Task: estimate the rev-vdW-DF2 result for NO on the methylcyclopentadienyl-modified Ir(111) slab (initial MeCp surface density 1.9 per nm²) (simulation cell of 1.61 nm² in the surface plane).
Answer: nearest-neighbour N_ads–Ir_surf distance 2.06 Å and intramolecular N–O bond length of the adsorbed species 1.24 Å